Calculated properties

crystal & system & theory & result \\
\hline
polar orthorhombic (Pca21) Hf0.5Zr0.5O2 with La on 6.25% of the cation sites and compensating vacancies on 1.56% of the O sites & (111) film at -1% biaxial strain, one quasi-random Hf15Zr15La2O63 cell & r2SCAN+rVV10 & effective CN of La 6.6; average bond length l$_{av}$ of La 2.387 angstrom; effective CN of Hf 6.7; average bond length l$_{av}$ of Hf 2.126 angstrom; effective CN of Zr 6.6; average bond length l$_{av}$ of Zr 2.135 angstrom \\
monoclinic (P21/c) ZrO2 with La on 6.25% of the cation sites and compensating vacancies on 1.56% of the O sites, with the dopants filling adjacent cation planes in turn, normal to the polar phase's b axis & stress-free, Zr30La2O63 cell & r2SCAN+rVV10 & effective CN of La 6.4; average bond length l$_{av}$ of La 2.380 angstrom; effective CN of Zr 6.6; average bond length l$_{av}$ of Zr 2.141 angstrom; effective CN of O 3.3; average bond length l$_{av}$ of O 2.147 angstrom \\